Relaxed structures from a DFT study of the reaction Cu(hfac)(vtms)* → Cu(vtms)* + hfac* on Al-terminated θ-CuAl2(001) precovered with 5.5 C2H5 per nm²

They can include metastable forms and reference structures, such as a clean host or a free molecule. Learned potentials proposed many of the starting structures, and made any amorphous part.

A slab (Al80C20Cu30H50), relaxed in rev-vdW-DF2 with the first 60 atoms held:
180
Lattice="13.5152 0 0 0 13.5152 0 0 0 27.5" pbc="T T F"
Al 2.275 0.068 6
Al 5.474 0.428 6
Al 13.447 2.275 6
Al 3.131 2.635 6
Al 7.681 2.771 6
Al 10.88 3.131 6
Al 5.338 4.978 6
Al 8.537 5.338 6
Al 13.087 5.474 6
Al 2.771 5.834 6
Al 10.744 7.681 6
Al 0.428 8.041 6
Al 4.978 8.177 6
Al 8.177 8.537 6
Al 2.635 10.384 6
Al 5.834 10.744 6
Al 10.384 10.88 6
Al 0.068 11.24 6
Al 8.041 13.087 6
Al 11.24 13.447 6
Cu 0 0 7.218
Cu 9.461 1.352 7.218
Cu 5.406 2.703 7.218
Cu 1.352 4.055 7.218
Cu 10.812 5.406 7.218
Cu 6.758 6.758 7.218
Cu 2.703 8.109 7.218
Cu 12.164 9.461 7.218
Cu 8.109 10.812 7.218
Cu 4.055 12.164 7.218
Al 3.987 0.924 8.435
Al 7.186 1.284 8.435
Al 11.736 1.419 8.435
Al 1.419 1.779 8.435
Al 9.393 3.627 8.435
Al 12.591 3.987 8.435
Al 3.627 4.122 8.435
Al 6.826 4.482 8.435
Al 1.284 6.33 8.435
Al 4.482 6.69 8.435
Al 9.033 6.826 8.435
Al 12.232 7.186 8.435
Al 6.69 9.033 8.435
Al 9.889 9.393 8.435
Al 0.924 9.529 8.435
Al 4.122 9.889 8.435
Al 12.096 11.736 8.435
Al 1.779 12.096 8.435
Al 6.33 12.232 8.435
Al 9.529 12.591 8.435
Cu 0 0 9.653
Cu 9.461 1.352 9.653
Cu 5.406 2.703 9.653
Cu 1.352 4.055 9.653
Cu 10.812 5.406 9.653
Cu 6.758 6.758 9.653
Cu 2.703 8.109 9.653
Cu 12.164 9.461 9.653
Cu 8.109 10.812 9.653
Cu 4.055 12.164 9.653
Al 8.479 5.152 10.627
Al 2.835 5.794 10.684
Al 2.611 10.435 10.685
Al 0.057 11.269 10.71
Al 13.383 2.276 10.841
Al 0.408 7.997 10.837
Al 4.977 8.237 10.77
Al 8.3 8.524 10.845
Al 10.372 10.903 10.803
Al 11.213 13.458 10.799
Al 2.286 0.072 10.86
Al 5.553 0.446 10.854
Al 7.612 2.629 10.862
Al 3.131 2.694 10.881
Al 10.872 3.056 10.895
Al 5.361 4.964 10.851
Al 13.06 5.432 10.871
Al 5.866 10.829 10.851
Al 8.051 13.051 10.956
Al 10.895 7.634 11.073
Cu 1.241 4.044 12.148
Cu 10.855 5.293 12.124
Cu 6.699 6.737 12.102
Cu 2.656 8.205 12.091
Cu 12.249 9.498 12.117
Cu 4.128 12.243 12.144
Cu 0.033 13.491 12.149
Cu 9.368 1.292 12.205
Cu 5.371 2.833 12.21
Cu 8.119 10.802 12.175
Al 4.327 6.497 12.932
Al 8.952 6.559 12.903
Al 6.54 8.987 12.949
Al 1.124 10.156 12.879
Al 3.973 1.012 13.022
Al 1.456 1.771 13.018
Al 9.153 3.738 12.966
Al 1.538 6.286 13.012
Al 4.054 9.924 13.017
Al 11.935 11.774 12.954
Al 11.543 0.945 13.326
Al 10.035 9.591 13.261
Al 7.268 1.881 13.518
Al 9.357 12.565 13.539
Al 3.388 3.925 13.575
Al 6.576 4.698 13.588
Al 6.144 11.62 13.564
Al 12.758 5.173 13.678
Al 2.033 12.559 13.661
Al 13.164 8.008 13.819
H 10.07 7.525 14.732
H 12.452 2.699 14.796
H 8.483 8.324 14.821
C 9.575 8.508 14.919
C 11.905 1.784 15.081
H 4.969 0.692 15.448
C 6.958 1.604 15.482
H 9.981 2.741 15.51
C 2.9 3.978 15.542
H 12.65 1.151 15.592
H 1.249 2.536 15.599
H 2.269 4.888 15.577
C 6.386 5.125 15.56
H 5.727 6.008 15.648
H 2.133 9.062 15.627
C 5.971 11.668 15.572
C 9.364 12.315 15.556
H 4.954 2.446 15.689
C 12.768 5.045 15.698
C 13.512 8.569 15.73
H 11.237 11.175 15.701
C 2.243 12.46 15.665
H 7.505 0.712 15.806
H 8.278 6.215 15.794
H 2.763 11.496 15.816
H 8.688 11.469 15.758
H 4.97 12.076 15.778
C 5.504 1.529 15.933
H 13.185 9.616 15.854
C 10.751 2.135 16.019
H 7.463 2.457 15.967
H 13.046 4.039 16.04
H 10.594 4.935 15.98
H 0.08 5.703 16.019
H 5.302 9.622 16
H 7.062 9.801 16.006
H 6.689 12.384 15.994
H 11.422 12.896 16.039
H 2.935 13.241 16.022
H 3.795 4.231 16.133
H 5.86 4.302 16.067
H 1.816 7.376 16.059
H 0.199 11.785 16.09
H 8.915 13.184 16.059
C 2.146 2.816 16.183
H 8.372 4.509 16.25
H 11.258 6.556 16.171
C 1.45 8.408 16.195
C 10.74 12.044 16.167
H 2.769 1.913 16.259
C 7.715 5.394 16.268
C 6.12 10.31 16.27
H 10.244 1.237 16.398
C 11.461 5.493 16.359
H 12.854 7.961 16.374
C 9.852 8.874 16.385
C 0.953 12.485 16.486
H 0.498 13.486 16.485
H 10.917 9.064 16.568
H 9.296 9.77 16.686
H 11.093 2.712 16.894
H 5.408 1.363 17.021
H 9.539 8.054 17.053
H 1.79 3.06 17.2
H 10.68 11.831 17.25
H 7.573 5.672 17.327
H 1.568 8.655 17.264
H 6.11 10.42 17.369
H 11.485 5.361 17.455
H 1.128 12.21 17.54
